DFT results

crystal	symmetry	case	functional	remark	result	measured
MoZn7	Fm-3m	-	GGA-PBEsol	-	G 51 GPa; Young modulus 134 GPa	-
NbZrSrBaO₆	F-43m, #216	-	r²SCAN	-	mean atomic volume 14.0 Å^3/atom	-
Al₄Ta₁₁(1 0 -1) surface	P2/m, #10	-	r²SCAN	-	surface energy σ 2.49 J/m2	-
Sn₄Ti₃HfY₈O₂₈	P2/m, #10	temperature: 300	PET-OMAD, anharmonic (SCPH), at 300 K, on a structure that the potential relaxed and DFT didn't	-	volume at 300 K from SCPH with a machine-learned potential 12.42 Å^3/atom	-
CuAlTe2	I-42d	Pd on Al's site	the study of a defect (r2SCAN, against HSE06's band edges)	-	E_form (mid-gap Fermi level, growth conditions favoring the defect) 0.82 eV	-
CrCd₁₅Si₁₆N₃₂	P1, #1	-	r²SCAN	-	mean atomic volume 11.8 Å^3/atom	-
orthorhombic Mo₃Sc₂O₁₂	-	-	r²SCAN	-	separation between the self-trapped electron level and the bottom of the conduction band 1.67 eV; self-trapping energy EST for electrons 0.59 eV; electron self-trapping energy at a metal or metalloid site 0.59 eV	-
Lu8Y7SbO24	P-3m1	(10-10) surface	r²SCAN	-	surface energy σ 1.12 J/m2	-
Sc₂C	P-3m1, #164	-	r2SCAN+rVV10	-	E_f -0.56 eV per atom	-
Ca₆GeO₈	Fm-3m, #225	-	r²SCAN	-	magnetic moment per atom 0.00 Bohr magnetons per atom	-
NiLiBO₃	C2/c, #15	-	r2SCAN+U	-	calculated density 3.70 g/cm3; decomposition energy (negative if stable) 57 meV atom⁻¹	-
Co₁₃Mn₄Pr₂	R3m, #160	non-spin-polarized	r²SCAN	-	calculated density 9.03 g/cm3; D(EF) 1.61 per eV per atom	-
PtRu₂U	P4/mmm, #123	-	r²SCAN	-	G 108 GPa; Young modulus 283 GPa	-
Tl₄P₂O₇	P-3m1, #164	-	r2SCAN+rVV10	-	G 18 GPa; Young modulus 48 GPa	-
AlNbTi₂(0 0 1) surface	Cmcm, #63	-	r²SCAN	-	H₂O adsorption energy ΔE_ads in the molecular state from r2SCAN -0.89 eV	-
NbGdSrBaO₆	P2₁, #4	-	r2SCAN+rVV10	the magnetic order is undecided	magnetic moment per atom 0.70 Bohr magnetons per atom	-
Zn₆Ba₅	Cmmm, #65	-	r2SCAN+rVV10	-	magnetic moment per atom 0.00 Bohr magnetons per atom	-
Ba2WO3F4	Cc	(001) surface	r²SCAN	-	surface energy σ 0.47 J/m2	-
Mg₂CaN₂	P-3m1, #164	-	r2SCAN+rVV10	-	calculated density 2.98 g/cm3; decomposition energy (negative if stable) -56 meV atom⁻¹; crystal binding energy relative to isolated atoms 4.12 eV per atom	-
Au₂Pd₈Te(2 0 -1) surface	C2/m, #12	-	r²SCAN	-	surface energy σ 1.26 J/m2	-
Al₂Te₃	Cc, #9	-	r2SCAN+rVV10	-	E_f -0.52 eV per atom	Al2Te3 (phase not stated): formation enthalpy = -319 kJ/mol, or -0.6612 eV/atom
Gd3Ni6Ga2	Im-3m	(110) surface	RPBE	-	RPBE adsorption energy of O -2.589 eV	-
Ag2SiS3	P21/c	-	r²SCAN	-	G 14 GPa; Young modulus 37 GPa	-
Al₂Pd₃	I4/mmm, #139	-	RPA on RPBE's orbitals, for r2SCAN's lowest face	-	γ_RPA 1.67 J/m2	-